Computed values

compound & space group & case & measured & theory & calculated energy gap [eV] \\
\hline
germanium ditelluride & Fdd2, No. 43 & biaxially strained by +1.5% in the (001) plane & GeTe2 (phase not stated): optical gap = 0.7 eV (film, crystallised by annealing at 200 C, 100 nm thick, Tauc plot) & DD-r²SCANH & 1.5 \\